[r2SCAN+rVV10+SOC] orthorhombic Mg3RuPd2InGa2 in Amm2: density of states within about 0.2 eV of the Fermi level = 0.340 states/eV per atom
[r²SCAN] monoclinic SrTaO2 in C2/m: energy of formation = -1.98 eV per atom
[PET-OMat-S (machine-learned potential)] orthorhombic Pt3Rh3Al2 in Pmmm: energy of formation = -0.59 eV per atom
[HSE06] monoclinic ordered Mg0.2Cd0.4Zn0.4O in Cm: calculated band gap = 2.00 eV
[LDA] rhombohedral Sr2TeCl2 in R-3m: volume = 31.1 Å³ per atom
[MACE-MPA-0 (machine-learned potential)] orthorhombic LaAuO2 in Pnnm: volume = 17.4 Å³ per atom
[M05-2X] monoclinic ordered MgSi0.5Ge0.5PAs in C2, C2 ordering, 50% unlike pairs: calculated band gap = 3.92 eV
[r²SCAN] monoclinic BaOCl in C2/m: mean electron mass = 0.82 electron masses
[r²SCAN] tetragonal Co3Pd5 in P4/mmm, +3% equibiaxial strain in (001), other strain components zero: density of states within about 0.2 eV of the Fermi level = 0.796 states/eV per atom, spin polarisation near the Fermi level = -65.40 %, largest spin moment on one atom = 2.271 μB, orbital moment of the most magnetic element = 0.105 μB, energy relative to the unstrained cell = 25.39 meV/atom, mean in-plane stress, positive in tension = 8.852 GPa
[r²SCAN] tetragonal BaSnZrTiO6 in P4mm, -1.5% (001) biaxial strain: strain normal to the (001) plane = 2.972 %
[r2SCAN+rVV10] monoclinic SrPdAl2 in P21/m (remark: doubtful: it includes the strain energy of another functional's geometry): energy of formation = -0.65 eV per atom
[WC] tetragonal LiAgCrO4 in I-4, uniaxial strain ∥ [001]: +3.6%, transverse dimensions constant: energy relative to the unstrained cell = 2.978 meV/atom, uniaxial stress, positive in tension = 2.154 GPa
[LDA] tetragonal MnPtPdNi5 in P4/mmm: volume = 11.4 Å³ per atom
[PBEsol] monoclinic Fe3Co2Ni7 in C2, +2% (001) biaxial strain: lattice constant a = 8.677 Å, lattice constant b = 5.044 Å, lattice constant c = 5.972 Å, density = 8.848 g/cm³, mean distance to the nearest neighbour = 2.451 Å, shortest distance from Ni to its first shell of neighbours = 2.454 Å
[PBEsol] rhombohedral ordered Ca0.5Sr0.5S0.5Te0.5 in R3m: static permittivity = 12.4
[sX-LDA] monoclinic Na2SiN2 in C2/m, constrained to the Na2CN2 lattice: calculated smallest direct gap = 2.370 eV